DFT results

[constrained RPA (on PBEsol's bands without spin)] β-Cu₂P₂O₇ (space group C2/m): cRPA Hubbard U for the frontier d bands = 5.5 eV, on-site exchange interaction J of the frontier d bands in the constrained random-phase approximation = 0.51 eV, correlation strength U/W of the frontier d bands from constrained RPA = 2.24, ion-to-ion electron-transfer cost over the orbitals' spread due to hopping = 4.11
[constrained RPA (on r2SCAN's bands without spin)] CuSe₂O₅ (space group C2/c), bands: r2scan: cRPA Hubbard U for the frontier d bands = 3.4 eV, correlation strength U/W of the frontier d bands from constrained RPA = 3.97, ion-to-ion electron-transfer cost over the orbitals' spread due to hopping = 3.44
[constrained RPA (on PBEsol's bands without spin)] CrI₂ (space group C2/m): cRPA Hubbard U for the frontier d bands = 3.1 eV, on-site exchange interaction J of the frontier d bands in the constrained random-phase approximation = 0.41 eV, correlation strength U/W of the frontier d bands from constrained RPA = 2.01, ion-to-ion electron-transfer cost over the orbitals' spread due to hopping = 4.31
[constrained RPA (on PBEsol's bands without spin)] Cs2CoF6 (space group Fm-3m): cRPA Hubbard U for the frontier d bands = 5.6 eV, on-site exchange interaction J of the frontier d bands in the constrained random-phase approximation = 0.40 eV, correlation strength U/W of the frontier d bands from constrained RPA = 2.46, ion-to-ion electron-transfer cost over the orbitals' spread due to hopping = 30.25
[constrained RPA (on r2SCAN's bands without spin)] KRuO3 (space group Fd-3m), bands: r2scan: cRPA Hubbard U for the frontier d bands = 2.0 eV, on-site exchange interaction J of the frontier d bands in the constrained random-phase approximation = 0.22 eV, correlation strength U/W of the frontier d bands from constrained RPA = 0.85, ion-to-ion electron-transfer cost over the orbitals' spread due to hopping = 1.15
[constrained RPA (on PBEsol's bands without spin)] CuH2F4 (space group P21/c): cRPA Hubbard U for the frontier d bands = 4.0 eV, correlation strength U/W of the frontier d bands from constrained RPA = 3.50, ion-to-ion electron-transfer cost over the orbitals' spread due to hopping = 3.32
[constrained RPA (on r2SCAN's bands without spin)] Cs₁₂Ag₆F₁₉ (space group P1), bands: r2scan: cRPA Hubbard U for the frontier d bands = 2.6 eV, correlation strength U/W of the frontier d bands from constrained RPA = 29.28, ion-to-ion electron-transfer cost over the orbitals' spread due to hopping = 29.73
[constrained RPA (on PBEsol's bands without spin)] BaTiF5 (space group Imma): cRPA Hubbard U for the frontier d bands = 6.1 eV, on-site exchange interaction J of the frontier d bands in the constrained random-phase approximation = 0.47 eV, correlation strength U/W of the frontier d bands from constrained RPA = 7.96, ion-to-ion electron-transfer cost over the orbitals' spread due to hopping = 7.13
[constrained RPA (on PBEsol's bands without spin)] CuF₂ (space group Pbca): cRPA Hubbard U for the frontier d bands = 2.0 eV, correlation strength U/W of the frontier d bands from constrained RPA = 1.62, ion-to-ion electron-transfer cost over the orbitals' spread due to hopping = 1.77
[constrained RPA (on PBEsol's bands without spin)] Cu(OH)F (space group Pc): cRPA Hubbard U for the frontier d bands = 1.8 eV, correlation strength U/W of the frontier d bands from constrained RPA = 1.19, ion-to-ion electron-transfer cost over the orbitals' spread due to hopping = 1.39
[constrained RPA (on PBEsol's bands without spin)] Rb₂NiF₅ (space group P4/mmm): cRPA Hubbard U for the frontier d bands = 6.7 eV, on-site exchange interaction J of the frontier d bands in the constrained random-phase approximation = 0.49 eV, correlation strength U/W of the frontier d bands from constrained RPA = 2.95, ion-to-ion electron-transfer cost over the orbitals' spread due to hopping = 4.31
[constrained RPA (on r2SCAN's bands without spin)] RbRu2O5F (space group I41md), bands: r2scan: cRPA Hubbard U for the frontier d bands = 2.4 eV, on-site exchange interaction J of the frontier d bands in the constrained random-phase approximation = 0.22 eV, correlation strength U/W of the frontier d bands from constrained RPA = 0.82, ion-to-ion electron-transfer cost over the orbitals' spread due to hopping = 0.96
[constrained RPA (on PBEsol's bands without spin)] CuBrCl (space group Cm): cRPA Hubbard U for the frontier d bands = 2.5 eV, correlation strength U/W of the frontier d bands from constrained RPA = 2.75, ion-to-ion electron-transfer cost over the orbitals' spread due to hopping = 2.75
[constrained RPA (on r2SCAN's bands without spin)] VOF2·H2O (space group Pc), bands: r2scan: cRPA Hubbard U for the frontier d bands = 5.1 eV, correlation strength U/W of the frontier d bands from constrained RPA = 6.46, ion-to-ion electron-transfer cost over the orbitals' spread due to hopping = 6.47
[constrained RPA (on r2SCAN's bands without spin)] LiVSi₂O₆ clinopyroxene (space group C2/c), bands: r2scan: cRPA Hubbard U for the frontier d bands = 5.2 eV, on-site exchange interaction J of the frontier d bands in the constrained random-phase approximation = 0.50 eV, correlation strength U/W of the frontier d bands from constrained RPA = 6.77
[constrained RPA (on r2SCAN's bands without spin)] CuMoCl4 (space group Cmcm), bands: r2scan: cRPA Hubbard U for the frontier d bands = 2.2 eV, on-site exchange interaction J of the frontier d bands in the constrained random-phase approximation = 0.27 eV, correlation strength U/W of the frontier d bands from constrained RPA = 1.43, ion-to-ion electron-transfer cost over the orbitals' spread due to hopping = 2.36